Simulation summary

| Crystal | Case | Functional | Remark | Solute segregation energy, referenced to a substitutional site in bulk Cu (negative values favour segregation) [eV] |
|---|---|---|---|---|
| Bi segregated at the Σ7 (321)[1̄11] symmetric tilt grain boundary in fcc Cu | solute swapped for a Cu atom 1.8 Å from the plane of the boundary, one per 0.96 nm² of boundary area | r²SCAN | this method missed its lab check | -0.74 |